Compound & Functional & Distance between the Nb and O atoms of the reacting bond in the first reactant [Å] & Mayer bond order of the reacting Nb-O bond in the first reactant & Hirshfeld stockholder charge of the first reactant's niobium atom [e] & H–N bond length (reacting bond, second reactant) [Å] & Mayer bond order of the reacting H-N bond in the second reactant \\
\hline
the gas-phase protolysis Nb(CH3O)5 + N2H4 → Nb(NH2NH)(CH3O)4 + CH3OH & ωB97X-D3(BJ) & 1.90 & 0.96 & 1.00 & 1.02 & 0.99 \\